Compound & Symmetry & Case & Functional & Result \\
\hline
Li₂O₉W₂Zn₂ & P3̄c1, #165 & temperature: 300 & Boltzmann equation in PET-MAD, on a structure that the potential relaxed and DFT didn't & relative coherence contribution to the lattice thermal conductivity at room temperature (BTE, machine-learned potential) 27.81 %; τ_4ph⁻¹/τ_tot⁻¹ for heat-carrying phonons at room temperature (machine-learned potential, Boltzmann equation) 12.3 %; phonon MFP at 50% of cumulative κL at room temperature from the Boltzmann transport equation with an MLIP 6.5 nm; κL along a at room temperature (MLIP, BTE) 1.64 W/(m K); phononic thermal conductivity κph parallel to the crystallographic b axis at room temperature from the BTE with a machine learning potential (MLP) 1.64 W/(m K); lattice thermal conductivity along [001] at room temperature obtained by solving the BTE with MLIP force constants 1.54 W/(m K) \\
FeGa₂Zr₆ & P6̄2m, #189 & - & PBEsol, at 300 K with vibrations & PBEsol volume at room temperature including vibrational effects 19.28 Å^3/atom \\
CaO₄Sc₂ & Cmce, #64 & - & r2SCAN with the gap of HSE06, with independent particles & imaginary refractive index k of the film at 193 nm 0.12; 193 nm refractive index (RI) of the film 2.60 \\
N₃Sc₂Zr & Immm, #71 & wavelength: 633, thickness: 10 & DFT (PBEsol) & reflectivity difference ΔR between polarisations at λ = 633 nm 3 points; average C_abs/V of a small sphere in water (λ = 400–700 nm) 9.4 μm² per μm³; average C_abs/V of a small sphere in water (λ = 700–1350 nm) 31.49 μm² per μm³; average interband ε2 from 800 to 2500 nm 0.8 \\